First-principles data

formula	space group	system	experiment	functional	result
Ba8CaNi7F32	P1	-	-	r2SCAN+U	density 4.99 g/cm3; energy relative to the most stable decomposition products 15 meV/atom
Au4Cu3In	I4/mmm	-	-	r2SCAN	density 14.43 g/cm3; energy relative to the most stable decomposition products 33 meV/atom; atomization energy per atom 3.55 eV/atom; DOS(EF) 0.30 per eV per atom
α-O8P2Sr3	-	-	density 4.53 g/cm³ (trigonal)	r2SCAN	density 4.52 g/cm3; energy relative to the most stable decomposition products -48 meV/atom; atomization energy per atom 5.84 eV/atom
SnSiO3	P2/c	-	-	r2SCAN+rVV10	density 4.46 g/cm3; energy relative to the most stable decomposition products 39 meV/atom; atomization energy per atom 5.75 eV/atom
CsO2	C2/m	-	CsO2 (tetragonal, I4/mmm): density 3.8 g/cm³ (X-ray density, powder X-ray diffraction)	r2SCAN	density 3.88 g/cm3; energy relative to the most stable decomposition products -81 meV/atom; atomization energy per atom 3.08 eV/atom
CGe8Si24Ti16	P1	no spin	-	r2SCAN	density 4.85 g/cm3; atomization energy per atom 5.01 eV/atom; DOS(EF) 0.311 per eV per atom
2H-LiS2Ta	-	-	-	r2SCAN	density 6.66 g/cm3; energy relative to the most stable decomposition products -49 meV/atom
BN3Zr4	Pm-3m	-	-	r2SCAN	density 6.88 g/cm3; energy relative to the most stable decomposition products 21 meV/atom; atomization energy per atom 7.07 eV/atom; DOS(EF) 0.30 per eV per atom